First-principles data

LiTiPtGa (space group F4̄3m) by PBEsol+DMFT → maximum long-time d-shell magnetic moment in the paramagnetic phase 0.000 μB, maximum equal-time d-shell moment 1.618 μB
Ga₂Al₄N₃As₃ (space group Cm), +0.8% uniaxial deformation along [100] by HISS → V/N 15.9 Å3/atom
InGa₂Al₂P₅ (space group Imm2) by HSE06 → calculated lowest direct band-gap energy E_dir 2.325 eV
Mg₃HfTi₂Ir₃Al₃ (space group Imm2) by LAK (remark: doubtful: it includes the strain energy of another functional's geometry) → mixing energy relative to MgTiIrAl and MgHfIrAl in the F4̄3m structure 2.270 meV per atom